We ran PET-OMat-S (machine-learned potential) on Ca2PdAgP2 (space group No. 38) and found that its cell volume per atom is 21 Å³/atom.
When La2RuAlO6 (space group No. 148) is calculated with SevenNet-0 (machine-learned potential), the minimum optical phonon frequency ω_min at the Γ point (imaginary modes negative) is 81.68 1/cm.
We ran r2SCAN+SOC on CaMgSb (space group No. 139) and found that its density of states within about 0.2 eV of the Fermi energy is 0.211 states/eV per atom.
We ran LDA on neutral Cu_Y in Y2Ni3Cu (space group No. 194) (simulation box of 36 atoms) and found that its density of states within about 0.4 eV of the Fermi energy is 0.614 states/eV per atom.
When Na_Sn in diamond cubic Sn (substitution level 1/32) is calculated with r2SCAN, the ΔE_sub is 1.7 eV.
When the (11-20) surface plane of Ba2Rh (space group No. 164) (t_film = 4.4 Å) is calculated with r2SCAN, the WF is 2.0 eV.
When Cs2Mo3As3 (space group No. 187) is calculated with r2SCAN, the density of states within about 0.4 eV of the Fermi energy is 0.520 states/eV per atom.
We ran r2SCAN on wurtz-stannite Ag2CdGeS4 and found that its cell length a is 7.788 Å, its lattice parameter b is 7.097 Å and its lattice constant c is 6.655 Å.
When As_Sn in Pd7Sn (space group No. 225) (substitution level 1/4) is calculated with PET-OMat-S (machine-learned potential), the ΔE_sub is 1.0 eV.
We ran SOGGA on the (110) surface plane of Co2CuAl3 (space group No. 123) (t_film = 6.0 Å) and found that its WF is 4.8 eV.
When Na2CdBrCl3 (space group Amm2) is calculated with PBEsol, the G_Hill is 10.34 GPa, the Hill-averaged Young's modulus is 26.03 GPa, the highest zone-center phonon frequency of the computed cell is 211.5 1/cm, the ΔH_mix relative to Na2CdBr4 (Cmmm) and Na2CdCl4 (Cmmm) is -4.265 meV per atom, the Voigt-Reuss-Hill Poisson ratio ν_VRH is 0.259 and the speed of sound (longitudinal, polycrystalline) is 3.146 km s⁻¹.
When the (10-10) surface plane of Mg3Ir2RhIn3 (space group No. 189) (t_film = 19.9 Å) is calculated with r2SCAN+SOC, the density of states within about 0.2 eV of the Fermi energy is 0.422 states/eV per atom.
When Cs2Pb2I3Br3 (space group Pmc21) is calculated with PBEsol, the hole effective mass m_h* harmonically averaged over directions is 1.021 m_e and the ΔH_mix relative to CsPbBr3 (Pnma) and CsPbI3 (Pnma) is 11.71 meV per atom.
We ran r2SCAN on the (110) surface plane of NbO (space group No. 221) (t_film = 6.9 Å) and found that its ⟨d_NN⟩ is 1.991 Å, its film thickness (nucleus to nucleus) is 5.607 Å and its minimum atomic pair distance r_min is 1.948 Å.
When the (100) surface plane of CSi7 (space group No. 12) (t_film = 3.7 Å) is calculated with PBEsol, the calculated bandgap energy is 0.0 eV.
When neutral v_Cu in AgCu2 (space group No. 227) (Ag-rich limit, 24-atom supercell) is calculated with HSE06 (remark: doubtful: it includes the strain energy of another functional's geometry), the E_form is 0.7 eV.
We ran AM05 on Ni_Si in Heusler Co2FeSi (substitution level 1/8) and found that its density of states within about 0.4 eV of the Fermi energy is 1.000 states/eV per atom, its degree of spin polarisation around E_F is -58.76 %, its M_tot per cell is 42.5 μ_B and its largest on-site spin moment is 2.735 μ_B.
When rock-salt YSe (space group Fm-3m) is calculated with r2SCAN+rVV10, the density of states within about 0.2 eV of the Fermi energy is 0.491 states/eV per atom and the average Fermi velocity is 8.568 10⁵ m/s.
We ran MS1 on the (100) surface of CdSn4Te5 (space group I4/m) (19.7 Å film) (remark: doubtful: it includes the strain energy of another functional's geometry) and found that its surface energy σ is 0.2 J m⁻².
We ran r2SCAN+D4 on Ba4SbS2 (space group No. 63) and found that its density of states within about 0.4 eV of the Fermi energy is 0.550 states/eV per atom.
We ran MACE-MPA-0 (machine-learned potential) on neutral Ca_Ba in BaCa3Pd (space group No. 107) (25-atom supercell, elemental reference states) and found that its E_form is -0.1 eV.
We ran SevenNet-l3i5 (machine-learned potential) on neutral v_Ta in Ta2NbIr (space group No. 131) (32-atom supercell, elemental reference states) and found that its E_form is 1.8 eV.
We ran PBEsol on the (11-20) surface plane of BaFeTeO6 (space group No. 149) (t_film = 7.6 Å) and found that its largest on-site spin moment is 3.786 μ_B.
We ran r2SCAN+rVV10 on Se_P in chalcopyrite CdGeP2 (space group No. 122) (substitution level 1/16) and found that its ΔE_sub is 0.4 eV.